Calculated properties

r2SCAN run on La₃Ga₅SiO₁₄ (P3, No. 143) finished: one-dimensional r.m.s. amplitude of vibration of lanthanum atoms at 0 K = 0.035 Å, one-dimensional r.m.s. amplitude of vibration of gallium atoms at 0 K = 0.039 Å, one-dimensional r.m.s. amplitude of vibration of silicon atoms at 0 K = 0.042 Å, one-dimensional r.m.s. amplitude of vibration of oxygen atoms at 0 K = 0.060 Å
r2SCAN run on BaLa₂IrO₆(O₂) (P2/m, No. 10) finished: one-dimensional r.m.s. amplitude of vibration of barium atoms at 0 K = 0.038 Å, one-dimensional r.m.s. amplitude of vibration of lanthanum atoms at 0 K = 0.033 Å, one-dimensional r.m.s. amplitude of vibration of iridium atoms at 0 K = 0.027 Å, one-dimensional r.m.s. amplitude of vibration of oxygen atoms at 0 K = 0.059 Å
r2SCAN+U run on Ba₄CeMn₃O₁₂ (R-3m, No. 166) finished: one-dimensional r.m.s. amplitude of vibration of barium atoms at 0 K = 0.038 Å, one-dimensional r.m.s. amplitude of vibration of cerium atoms at 0 K = 0.029 Å, one-dimensional r.m.s. amplitude of vibration of manganese atoms at 0 K = 0.035 Å, one-dimensional r.m.s. amplitude of vibration of oxygen atoms at 0 K = 0.060 Å
r2SCAN run on AuSiP (R3m, No. 160) finished: one-dimensional r.m.s. amplitude of vibration of gold atoms at 0 K = 0.042 Å, one-dimensional r.m.s. amplitude of vibration of silicon atoms at 0 K = 0.047 Å, one-dimensional r.m.s. amplitude of vibration of phosphorus atoms at 0 K = 0.045 Å
r2SCAN run on Ta₂V₂C₃ (C2/m, No. 12) finished: one-dimensional r.m.s. amplitude of vibration of tantalum atoms at 0 K = 0.026 Å, one-dimensional r.m.s. amplitude of vibration of vanadium atoms at 0 K = 0.036 Å, one-dimensional r.m.s. amplitude of vibration of carbon atoms at 0 K = 0.049 Å
r2SCAN run on KNaO (P4/nmm, No. 129) finished: one-dimensional r.m.s. amplitude of vibration of potassium atoms at 0 K = 0.067 Å, one-dimensional r.m.s. amplitude of vibration of sodium atoms at 0 K = 0.063 Å, one-dimensional r.m.s. amplitude of vibration of oxygen atoms at 0 K = 0.067 Å
r2SCAN run on Ba₃HfIr₂O₉ (P6₃/mmc, No. 194) finished: one-dimensional r.m.s. amplitude of vibration of barium atoms at 0 K = 0.036 Å, one-dimensional r.m.s. amplitude of vibration of hafnium atoms at 0 K = 0.026 Å, one-dimensional r.m.s. amplitude of vibration of iridium atoms at 0 K = 0.025 Å, one-dimensional r.m.s. amplitude of vibration of oxygen atoms at 0 K = 0.057 Å
r2SCAN+rVV10 run on C₉H₁₄AgN₅S₃ (P6₃/m, No. 176) finished: one-dimensional r.m.s. amplitude of vibration of silver atoms at 0 K = 0.060 Å, one-dimensional r.m.s. amplitude of vibration of carbon atoms at 0 K = 0.069 Å, one-dimensional r.m.s. amplitude of vibration of nitrogen atoms at 0 K = 0.074 Å, one-dimensional r.m.s. amplitude of vibration of hydrogen atoms at 0 K = 0.136 Å, one-dimensional r.m.s. amplitude of vibration of sulfur atoms at 0 K = 0.068 Å
r2SCAN run on Cr₂GaC (P6₃/mmc, No. 194) finished: one-dimensional r.m.s. amplitude of vibration of chromium atoms at 0 K = 0.038 Å, one-dimensional r.m.s. amplitude of vibration of gallium atoms at 0 K = 0.043 Å, one-dimensional r.m.s. amplitude of vibration of carbon atoms at 0 K = 0.051 Å
r2SCAN+rVV10 run on TlErS₂ (R-3m, No. 166) finished: one-dimensional r.m.s. amplitude of vibration of thallium atoms at 0 K = 0.045 Å, one-dimensional r.m.s. amplitude of vibration of erbium atoms at 0 K = 0.034 Å, one-dimensional r.m.s. amplitude of vibration of sulfur atoms at 0 K = 0.052 Å
r2SCAN run on ZrSiS (P4/nmm, No. 129) finished: one-dimensional r.m.s. amplitude of vibration of zirconium atoms at 0 K = 0.033 Å, one-dimensional r.m.s. amplitude of vibration of silicon atoms at 0 K = 0.046 Å, one-dimensional r.m.s. amplitude of vibration of sulfur atoms at 0 K = 0.045 Å
r2SCAN run on RbLaF₄ (Pnma, No. 62) finished: one-dimensional r.m.s. amplitude of vibration of rubidium atoms at 0 K = 0.049 Å, one-dimensional r.m.s. amplitude of vibration of lanthanum atoms at 0 K = 0.034 Å, one-dimensional r.m.s. amplitude of vibration of fluorine atoms at 0 K = 0.065 Å
r2SCAN run on Na₂BeF₄ (P2₁/c, No. 14) finished: one-dimensional r.m.s. amplitude of vibration of sodium atoms at 0 K = 0.066 Å, one-dimensional r.m.s. amplitude of vibration of beryllium atoms at 0 K = 0.063 Å, one-dimensional r.m.s. amplitude of vibration of fluorine atoms at 0 K = 0.068 Å
r2SCAN run on Sr₂AgBiO₆ (P2₁/c, No. 14) finished: one-dimensional r.m.s. amplitude of vibration of silver atoms at 0 K = 0.034 Å, one-dimensional r.m.s. amplitude of vibration of strontium atoms at 0 K = 0.042 Å, one-dimensional r.m.s. amplitude of vibration of bismuth atoms at 0 K = 0.028 Å, one-dimensional r.m.s. amplitude of vibration of oxygen atoms at 0 K = 0.060 Å
r2SCAN run on MoRu₃ (Pmm2, No. 25) finished: one-dimensional r.m.s. amplitude of vibration of molybdenum atoms at 0 K = 0.033 Å, one-dimensional r.m.s. amplitude of vibration of ruthenium atoms at 0 K = 0.031 Å
r2SCAN run on RbOH (Cmc21) finished: one-dimensional r.m.s. amplitude of vibration of rubidium atoms at 0 K = 0.053 Å, one-dimensional r.m.s. amplitude of vibration of oxygen atoms at 0 K = 0.082 Å, one-dimensional r.m.s. amplitude of vibration of hydrogen atoms at 0 K = 0.135 Å
r2SCAN+rVV10 run on wurtz-stannite Ag₂CdSnS₄ finished: one-dimensional r.m.s. amplitude of vibration of silver atoms at 0 K = 0.058 Å, one-dimensional r.m.s. amplitude of vibration of cadmium atoms at 0 K = 0.050 Å, one-dimensional r.m.s. amplitude of vibration of tin atoms at 0 K = 0.041 Å, one-dimensional r.m.s. amplitude of vibration of sulfur atoms at 0 K = 0.056 Å
r2SCAN run on InGeIrO₆ (P-31c, No. 163) finished: one-dimensional r.m.s. amplitude of vibration of indium atoms at 0 K = 0.033 Å, one-dimensional r.m.s. amplitude of vibration of germanium atoms at 0 K = 0.035 Å, one-dimensional r.m.s. amplitude of vibration of iridium atoms at 0 K = 0.025 Å, one-dimensional r.m.s. amplitude of vibration of oxygen atoms at 0 K = 0.052 Å
r2SCAN run on La₂Be₂O₅ (C2/c, No. 15) finished: one-dimensional r.m.s. amplitude of vibration of lanthanum atoms at 0 K = 0.034 Å, one-dimensional r.m.s. amplitude of vibration of beryllium atoms at 0 K = 0.058 Å, one-dimensional r.m.s. amplitude of vibration of oxygen atoms at 0 K = 0.058 Å
r2SCAN run on La₄MnOSe₆ (P6₃mc, No. 186) finished: one-dimensional r.m.s. amplitude of vibration of lanthanum atoms at 0 K = 0.039 Å, one-dimensional r.m.s. amplitude of vibration of manganese atoms at 0 K = 0.054 Å, one-dimensional r.m.s. amplitude of vibration of oxygen atoms at 0 K = 0.059 Å, one-dimensional r.m.s. amplitude of vibration of selenium atoms at 0 K = 0.045 Å
r2SCAN+rVV10 run on Na₃YBr₆ (P2₁/c, No. 14) finished: one-dimensional r.m.s. amplitude of vibration of sodium atoms at 0 K = 0.084 Å, one-dimensional r.m.s. amplitude of vibration of yttrium atoms at 0 K = 0.045 Å, one-dimensional r.m.s. amplitude of vibration of bromine atoms at 0 K = 0.056 Å
r2SCAN run on Ba₃GdRe₂O₉ (P6₃/mmc, No. 194) finished: one-dimensional r.m.s. amplitude of vibration of barium atoms at 0 K = 0.039 Å, one-dimensional r.m.s. amplitude of vibration of gadolinium atoms at 0 K = 0.029 Å, one-dimensional r.m.s. amplitude of vibration of rhenium atoms at 0 K = 0.026 Å, one-dimensional r.m.s. amplitude of vibration of oxygen atoms at 0 K = 0.064 Å
r2SCAN+rVV10 run on Ba₄PdP₂ (I-42d, No. 122) finished: one-dimensional r.m.s. amplitude of vibration of barium atoms at 0 K = 0.043 Å, one-dimensional r.m.s. amplitude of vibration of palladium atoms at 0 K = 0.052 Å, one-dimensional r.m.s. amplitude of vibration of phosphorus atoms at 0 K = 0.059 Å
r2SCAN run on Ga₇S₁₀ (R32, No. 155) finished: one-dimensional r.m.s. amplitude of vibration of gallium atoms at 0 K = 0.044 Å, one-dimensional r.m.s. amplitude of vibration of sulfur atoms at 0 K = 0.053 Å